[DFT (PBEsol)] Mg3 O8 Zn5 in No. 6, Pm order with 46% unlike pairs: configurational energy relative to the ordered Pm structure containing 42% unlike pairs = -0.321 meV atom⁻¹